{"formula": "W4Ni3", "sg": "P6/mmm", "xc": "DFT (PBEsol)", "volume [Å³ per atom]": 13.3}